First-principles data

Q: What does DFT-r2SCAN give for Ba₃AuGa (No. 69)?
A: The enthalpy of formation is -0.5 eV/atom.

Q: What does DFT-r2SCAN give for Hf₂NbSn (No. 123)?
A: The enthalpy of formation is -0.3 eV/atom.

Q: What does r²SCAN+U give for FeTi(PO₄)₂ (No. 1)?
A: The enthalpy of formation is -2.6 eV/atom.

Q: What does DFT-r2SCAN give for V₂Fe₃Pt₄ (No. 12)?
A: The enthalpy of formation is -0.5 eV/atom.

Q: What does r²SCAN+rVV10 give for C₂₀H₂₀CoN₂O₈ (No. 2)?
A: The enthalpy of formation is -0.4 eV/atom.

Task: estimate the r²SCAN+rVV10 result for Fr₂As₂P (No. 69).
Answer: enthalpy of formation -0.5 eV/atom

Task: estimate the r²SCAN+rVV10 result for Ba₇Bi₄O (No. 12).
Answer: enthalpy of formation -1.4 eV/atom

Q: What does DFT-r2SCAN give for LaSeF (No. 187)?
A: The enthalpy of formation is -3.3 eV/atom.